Formula  Symmetry  System  Functional  Remark  Result  expt.
SrZnGe2  Cmcm, #63  -  r2SCAN  -  formation energy from the elements -0.46 eV per atom  -
ScMgGa2  P4/mmm, #123  -  r2SCAN  -  formation energy from the elements -0.49 eV per atom  -
Bi4O4Se3(213)  Amm2, #38  -  r2SCAN  -  surface energy γ 0.39 J m⁻²  -
pyrochlore Bi2Sn2O7  -  -  r2SCAN  -  net magnetic moment μ 0.00 μ_B/atom  -
SiNCl  Pca21  -  Boltzmann equation in r²SCAN+rVV10  -  average frequency-normalised phonon broadening at 300 K at the r2SCAN level 0.8 %  -
Cr2Mn3Ga  P4/mmm  -  r2SCAN  -  Ep,mid/Ep,max of the three principal plasma energies 1; solar-weighted absorptance of a planar surface 46 %; luminous transmittance in daylight (10 nm film) 32 %; plasmonic figure of merit −ε′/ε″ at 633 nm 0.00; reflectivity R(λ = 633 nm) 48 %; reflectance difference between polarizations at 633 nm 5 points  -
MnGaAl2  I4/mmm, #139  -  r2SCAN  -  shear modulus G 54 GPa; Young's modulus 135 GPa  -
LaP3O9  C2221, #20  -  HSE06  -  computed VBM–CBM gap 7.53 eV  -
MgZn2Se3  Cc, #9  -  strained cells' levels (r²SCAN, without spin-orbit coupling)  -  CBM deformation potential E_def 5.1 eV  -
ScMn6Ge6  P6/mmm, #191  -  r2SCAN  -  shear modulus G 101 GPa; Young's modulus 244 GPa  -
NaCaMnO4  Cmcm, #63  -  the spin-polarised Bethe-Salpeter equation (on G0W0's levels from HSE06)  -  lowest d-d exciton energy (BSE) 1.24 eV  -
Ta2Ni3Se8  Pbam, #55  -  r2SCAN  -  computed VBM–CBM gap 0.55 eV  -
Zr4FeN2  Cmcm, #63  -  r2SCAN  -  computed VBM–CBM gap 0.00 eV  -
Mg2VCl6  C2/m  -  r²SCAN+U+rVV10  -  max. atomic moment 2.49 μB; spontaneous magnetization 0.00 T; E(lowest non-FM order) − E(FM) -14 meV per magnetic atom  -
PtSnO4  I41md, #109  -  HSE06  -  net magnetic moment μ 0.00 μ_B/atom  -
MgGa2SnN4(010)  Pmn21, #31  -  r²SCAN+rVV10  -  surface energy γ 1.94 J m⁻²  -
Sc3Te2S2  C2/m, #12  -  Ziman's formula (on r²SCAN's electron-phonon coupling, with PBEsol's spin-orbit correction)  -  temperature coefficient of the phonon-limited resistivity at 300 K (r2SCAN, with any spin-orbit correction) 0.375 % per K  -
FeCo3Al2  P4/mmm, #123  -  revTPSS  -  theoretical density 7.06 g/cm3; N(EF) 0.24 per eV per atom  -
Fe2WO6  P42/mnm, #136  temperature: 300  r²SCAN+U  without scattering by spins  lattice thermal conductivity along the most conductive direction at 300 K (BTE, r2SCAN+U) 7.42 W m-1 K-1; directionally averaged isotopically pure lattice thermal conductivity κ_lat at 300 K from the Boltzmann transport equation with r²SCAN+U 7.23 W m-1 K-1; κph,a (300 K, r2SCAN+U BTE) 7.42 W m-1 K-1; lattice contribution to the thermal conductivity along b at 300 K (Peierls–Boltzmann equation, r2SCAN with a Hubbard U correction) 7.42 W m-1 K-1; phonon thermal conductivity in the c direction at 300 K from the BTE with r2SCAN+U force constants 6.74 W m-1 K-1  -
La2MnTiO6  P21/c  -  HSE06  -  computed VBM–CBM gap 3.08 eV  -
Sr2SiO4  Imma, #74  -  r2SCAN  -  formation energy from the elements -3.07 eV per atom  Sr2SiO4 (phase not stated): formation enthalpy = -2304.5 kJ/mol, or -3.4121 eV/atom (298 K)
Zn3SeS2  Cc, #9  -  Boltzmann equation in r²SCAN  -  ratio of κL in the most conductive direction to that in the least conductive at 300 K (Boltzmann transport, r²SCAN) 1.16; minimum over directions of the lattice thermal conductivity κl at 300 K from r2SCAN Boltzmann transport 16.58 W m-1 K-1; mean relative spectral width of the phonon modes at 300 K from Boltzmann transport theory at the r²SCAN level 1.48 %; direction-averaged lattice contribution to the thermal conductivity at 300 K from Boltzmann transport theory at the r2SCAN level 17.89 W m-1 K-1  -
Hf2S  Pnnm, #58  -  r²SCAN, for the best-conducting or the mean polarisation  above a zero of ε1 at 1.42 eV that is too damped to count  lowest plasmon energy ħω_p (highest-conductivity or averaged polarization) 20.53 eV  -
Zr2RuGa3  P63/mmc, #194  -  r2SCAN  -  bulk modulus B0 151 GPa  -